{"compound": "chalcopyrite CuAlSe2", "space_group": "I-42d, tetragonal", "system": "+2.25% [110] uniaxial strain, lateral dimensions fixed", "method": "DFT (PBEsol)", "energy relative to the unstrained cell [meV/atom]": 3.886, "uniaxial stress, positive in tension [GPa]": 2.563}